crystal, symmetry, system, theory, remark, result
Mo4N3 (011), "Imm2, #44", -, RPBE, -, RPBE molecular adsorption energy of N2 -1.26 eV
SrIn2Te2Se2, F222, -, r2SCAN+rVV10, -, mass density 5.35 g/cm³; energy above the convex hull of competing phases 58 meV atom⁻¹; cohesive energy per atom 3.52 eV atom⁻¹
Ti2NbO6, P-31m, compare: mixture, LDA against the same mixture relaxed again, -, LDA energy relative to the mixture of competing phases 36 meV atom⁻¹
CaLu2O4, "Pnma, #62", -, HSE06, -, E_form -3.44 eV atom⁻¹
Nb4O5, "P42/nmc, #137", interstitial Fe atom, r2SCAN, -, relaxation volume of one Fe interstitial 10.9 Å^3; change in total cell magnetisation on addition of one iron atom 2.05 μB
Pb2ZrS4, "Pbam, #55", -, G₀W₀@r2SCAN (with r2SCAN's spin-orbit coupling added), -, calculated minimum direct band gap (G0W0+SOC) 1.80 eV; calculated difference between the direct and fundamental band gaps (G0W0+SOC) 0.14 eV
FeNb4V3Se20 (10-2), "Pm, #6", -, r2SCAN+rVV10, -, surface formation energy 0.30 J/m^2
CaSn2F6, "P-1, #2", -, "derived from HSE06, and from the study of self-trapping (r2SCAN+rVV10, with the carrier's self-interaction removed), with any spin-orbit correction", -, calculated Eg (incl. any SOC shift) − STH level depth 2.01 eV
Sr3Pt2Ga, "Pnma, #62", -, r2SCAN, -, shear modulus G 17 GPa; elastic modulus (E) 45 GPa
ZrSnO4, "P2/c, #13", element: O, r2SCAN, -, E_f(V_O) at the surface 2.67 eV
Co2(HPO2S)(HPO3)·2H2O, Pca21, -, r2SCAN+rVV10, -, mass density 2.71 g/cm³; energy above the convex hull of competing phases 116 meV atom⁻¹; cohesive energy per atom 4.26 eV atom⁻¹
CsCuHfTe3, "P21/m, #11", -, r2SCAN+rVV10, -, mass density 6.40 g/cm³; energy above the convex hull of competing phases -20 meV atom⁻¹; cohesive energy per atom 4.11 eV atom⁻¹
LaMg2Sb2, "P-3m1, #164", -, r2SCAN+rVV10, -, mass density 4.98 g/cm³; energy above the convex hull of competing phases -1 meV atom⁻¹; cohesive energy per atom 3.55 eV atom⁻¹; N(EF) 0.40 per eV per atom
Gd2BiI2 (0001), "P-3m1, #164", -, r2SCAN+rVV10, -, surface formation energy 0.11 J/m^2
K5CuO2S, "P4/mmm, #123", -, r2SCAN+rVV10, -, magnetization M 0.00 Bohr magnetons per atom
CuCd2AlTe4, I-42m, (001) surface, r2SCAN+rVV10, -, surface formation energy 0.53 J/m^2
Sc3O, "P6322, #182", -, r2SCAN, -, magnetization M 0.00 Bohr magnetons per atom
Ca3Zn2P4, C2/m, -, HSE06, -, calculated bandgap 0.11 eV
Zr2AlSi2 (211), "P4/mbm, #127", -, r2SCAN, -, work function φ 4.18 eV
MgMnO3 (0001), "R-3, #148", -, "HSE06, as a correction to r2SCAN+U+rVV10", -, "IP_HSE06 6.77 eV; EA (HSE06, most stable surface) 2.86 eV"
HfZrAg2Ga2 (11-20), "P-6m2, #187", -, r2SCAN, "on (11−20), with the saddle 0.48 eV below the gas", r2SCAN activation energy for NH3 dissociation from the gas phase 0.00 eV
LaNd3Ga4O12, "Pm, #6", -, HSE06, 4f levels left out, calculated bandgap 5.54 eV
Ti8BC7, "Fm-3m, #225", -, r2SCAN, -, magnetization M 0.00 Bohr magnetons per atom
pyrochlore Bi2Sn2O7, Fd-3m, -, r2SCAN, -, E_form -1.61 eV atom⁻¹